[GGA-PBEsol] Mg2Zn6SeSTe6 (Cm): volume = 27.1 Å³/atom
[MACE-MPA-0 (machine-learned potential)] Pb5Zn2Se2Te5 (R3m): volume = 31.9 Å³/atom